Computed values

r²SCAN+rVV10 gives Al2Ga3P4Sb (space group #160) a calculated minimum direct band gap of 0.368 eV.